| Formula | System | Functional | Remark | Minimum Si-Ta distance between adsorbate Si and surface Ta [Å] |
|---|---|---|---|---|
| SiH4 on bare θ-TaN(0001) with an Ta outermost layer | coverage 1.12 per nm², intact | vdW-DF2 | the surface is metastable, as it has a lower form; at best metastable, as a reacted form is lower in r2SCAN+rVV10 | 2.62 |